DFT results

DFT (PBEsol) run on ScGeTe₃, point defect Se_Te (next to 3 Ge and 3 Sc) in a sheet, site fraction 1/12 finished: energy of substitution = -0.6 eV
r2SCAN meta-GGA run on Ta [Im-3m], Y substituting for Ta, 1 in 32 finished: energy of substitution = 2.0 eV
r2SCAN meta-GGA run on Rh₃Ni₂CuAl₆ [C2/m, no. 12], point defect Pd_Rh (site 1 of 2), site fraction 1/9 finished: energy of substitution = 0.5 eV
DFT (PBEsol) run on RhAl₃ [P4₂/mnm, no. 136], point defect Ga_Al (2-fold site), site fraction 1/24 finished: energy of substitution = 0.1 eV
DFT (PBEsol) run on Sc₆CrTe₂ [P6̄2m, no. 189], point defect I_Te, site fraction 1/6 finished: energy of substitution = 1.1 eV
DFT-LDA run on RhSn₂ [I4/mcm, no. 140], point defect Sc_Sn, site fraction 1/16 (remark: doubtful: it includes the strain energy of another functional's geometry) finished: energy of substitution = -1.2 eV
PET-MAD-S 1.6 (machine-learned potential) run on Y4O [Pm-3m], Hf substituting for Y (12-fold site), 1 in 32 finished: energy of substitution = 0.4 eV
r2SCAN meta-GGA run on RhPd₃ [I4/mmm, no. 139], point defect Co_Pd (site 1 of 2), site fraction 1/24 finished: energy of substitution = -0.1 eV
DFT (PBEsol) run on ordered Sn₀.₂Si₀.₈C [P3m1, no. 156], point defect Sb_Si (site 1 of 4), site fraction 1/16 finished: energy of substitution = 3.9 eV
OFR2 run on Ba3W2O9 [R-3c], Te substituting for W, 1 in 4 (remark: doubtful: it includes the strain energy of another functional's geometry) finished: energy of substitution = 5.0 eV
HSE06 hybrid DFT run on alpha-Cs2CdI4 [P21/m], In substituting for Cd, 1 in 4 (remark: doubtful: it includes the strain energy of another functional's geometry) finished: energy of substitution = 1.2 eV
AM05 run on AgCuCdSiTe₄ [I4̄, no. 82], point defect Ga_Cd, site fraction 1/5 (remark: doubtful: it includes the strain energy of another functional's geometry) finished: energy of substitution = 0.6 eV